DFT results

Compound; Space group; Functional; Minimum Cd–O interatomic distance [angstrom]; Minimum Cd–Se interatomic distance [angstrom]; Minimum K–O interatomic distance [angstrom]
K2Cd2OSe2; C2/m; r2SCAN+rVV10; 2.11; 2.66; 2.82